formula  space group  case  functional  result
orthorhombic Bi₂BaO₅  Cmcm  n-type conduction  HSE06 + spin-orbit coupling  peak thermoelectric power factor per relaxation time at 300 K 6.8 ×10¹⁰ W/(m K² s); peak thermoelectric power factor per relaxation time at 600 K 14 ×10¹⁰ W/(m K² s); peak thermoelectric power factor per relaxation time at 900 K 16 ×10¹⁰ W/(m K² s)
tetragonal Sn₂CsCl₅  I4/mcm  n-type conduction  r2SCAN + spin-orbit coupling  peak τ-scaled power factor σS²/τ at 300 K under the constraint abs(S) ≥ 100 μV K⁻¹ 7.2 ×10¹⁰ W/(m K² s)